{"compound": "the reaction BH2* → BH* + H* on Mo(321)", "method": "harmonic transition-state theory on r2SCAN+rVV10//rev-vdW-DF2", "remark": "the same calculation in rev-vdW-DF2 missed its lab check on barriers", "log10 k_f(200 °C) in s⁻¹": 10.2, "log10 k_f(300 °C) in s⁻¹": 10.8, "log10 k_f(400 °C) in s⁻¹": 11.1, "log10 k_b (s⁻¹ per site, unit coverages) at 300 °C": 8.6}
{"compound": "reaction Ru(CH2CHCH2)* + O* → Ru(CH2CCH2)* + OH* on the Ru(0001) surface", "method": "harmonic transition-state theory on RPBE//rev-vdW-DF2", "log10 of the forward rate constant in s⁻¹ at 200 °C, per site at unit coverages": -9.3, "log10 of the forward rate constant in s⁻¹ at 300 °C, per site at unit coverages": -5.5, "log10 of the forward rate constant in s⁻¹ at 400 °C, per site at unit coverages": -2.9, "log10 k_b (s⁻¹ per site, unit coverages) at 300 °C": 4.5}